Within r2SCAN+rVV10, LiAl2(OH)6Cl (space group P63/mcm) is found to have an energy of formation of -2.0 eV per atom.